Simulation summary

HISS run on copper germanide (Cu3Ge) in #139, (100) surface plane, t_film = 14.7 Å finished: workfunction = 4.7 eV; vs observed: Cu3Ge (ε1, orthorhombic, Pmmn): work function = 4.47 eV (film, epitaxial on c-plane sapphire, average, calibrated against HOPG, KPFM)
DFT (PBEsol) run on Ta-Mn compound Ta2Mn in #139, (001) surface plane, t_film = 19.3 Å finished: workfunction = 4.4 eV
r2SCAN meta-GGA run on HoB12 in Fm-3m, (001) surface, 7.4 Å film finished: workfunction = 5.2 eV; vs observed: HoB12 (phase not stated): work function = 4.43 eV (compact sample, effective value at 1900 K, thermionic emission)
r2SCAN meta-GGA run on Sr-Ni-Au compound Sr3NiAu in #12, (010) surface plane, t_film = 8.2 Å finished: workfunction = 2.5 eV
HSE06 hybrid DFT run on Hf-Ta-Mn compound HfTa2Mn3 in #123, (110) surface plane, t_film = 6.5 Å finished: workfunction = 4.6 eV
DFT-LDA run on Zr-Nb-Ag compound Zr2NbAg, (110)-oriented film, ca. 7 Å thick, outermost silver exchanged for lithium finished: workfunction = 3.7 eV
AM05 run on barium indium gallium germanide (BaInGa2Ge) in #5, (100) surface plane, t_film = 7.2 Å finished: workfunction = 3.4 eV
DFT-LDA run on Mg-Zr-Au compound MgZr2Au3 in #123, (101) surface plane, t_film = 11.9 Å finished: workfunction = 3.9 eV
DFT (PBEsol) run on M-type TaTbO4, (010) surface plane, t_film = 10.9 Å (remark: doubtful: the run may have ended in a false, metastable or unconverged electronic or spin state) finished: workfunction = 5.2 eV
r²SCAN+SOC run on Sc-Au compound ScAu4 in #87, (001) surface plane, t_film = 8.1 Å finished: workfunction = 4.4 eV
WC run on Mo-Co compound MoCo2 in #63, (001) surface plane, t_film = 6.1 Å finished: workfunction = 4.7 eV
DFT-LDA run on FeNiSe4 in P21/c, (010) surface, 11.6 Å film finished: workfunction = 4.8 eV
DFT (PBEsol) run on Au-Ag-Sn compound AuAg2Sn in #119, (100) surface plane, t_film = 8.6 Å finished: workfunction = 4.5 eV
r²SCAN+SOC run on barium ruthenium germanide (BaRu2Ge2) in #70, (100) surface plane, t_film = 11.0 Å finished: workfunction = 3.7 eV
DFT-LDA run on molybdenum chromium ruthenium nitride (Mo2CrRuN4) in #156, (11-20) surface plane, t_film = 5.6 Å finished: workfunction = 4.5 eV
r2SCAN meta-GGA run on zirconium nickel silicide (Zr3Ni2Si4) in #12, (010) surface plane, t_film = 7.8 Å finished: workfunction = 4.3 eV
HISS run on Ir-Au-Sn compound IrAuSn4 in #123, (101) surface plane, t_film = 11.3 Å finished: workfunction = 4.4 eV
r2SCAN meta-GGA run on titanium niobium germanide (TiNbGe) in #139, (001) surface plane, t_film = 14.2 Å finished: workfunction = 3.6 eV
optB88-vdW run on niobium ruthenium silicide (NbRu5Si4) in #123, (110) surface plane, t_film = 8.2 Å finished: workfunction = 5.1 eV
WC run on In in #213, (001) surface plane, t_film = 4.0 Å finished: workfunction = 4.0 eV; vs observed: In (I4/mmm): work function = 4.1 eV
r²SCAN+SOC run on SnSi3C in #44, (010) surface plane, t_film = 7.5 Å finished: workfunction = 4.7 eV
r²SCAN+rVV10 run on NiSeS in #198, (001) surface plane, t_film = 11.3 Å finished: workfunction = 5.0 eV
DFT (PBEsol) run on Pd-Au-Al compound Pd2Au6Al in #12, (110) surface plane, t_film = 8.7 Å finished: workfunction = 4.9 eV
HSE06 hybrid DFT run on Pt2MoSiGe2 in #26, (110) surface plane, t_film = 9.9 Å finished: workfunction = 4.8 eV
HSE06 hybrid DFT run on platinum vanadium molybdenum selenide (PtVMoSe6) in #8, two-dimensional structure, 1-layer-thick film (remark: doubtful) finished: workfunction = 5.7 eV
r²SCAN+D3(BJ) run on V-Mo compound V3Mo in #63, (001) surface plane, t_film = 4.3 Å finished: workfunction = 4.7 eV
r2SCAN meta-GGA run on ordered InTe0.4Se0.2S0.4 in #166, (11-20) surface plane, t_film = 4.1 Å finished: workfunction = 4.9 eV
DFT-LDA run on Hf2MoPd in Fm-3m, (110) surface, 6.9 Å film finished: workfunction = 4.5 eV
r2SCAN meta-GGA run on Ru-Ir compound Ru5Ir4 in #139, (100) surface plane, t_film = 16.1 Å finished: workfunction = 4.5 eV
r2SCAN meta-GGA run on Sc3AgIn2 in P4/mmm, (110) surface, 7.1 Å film finished: workfunction = 3.9 eV
DFT (PBEsol) run on Ni-Cu-Zn-Al compound NiCuZnAl in #216, (110) surface plane, t_film = 6.1 Å finished: workfunction = 4.8 eV
MS-B86bl run on Ba-Sr-In compound Ba2SrIn in #82, (110) surface plane, t_film = 10.0 Å finished: workfunction = 2.2 eV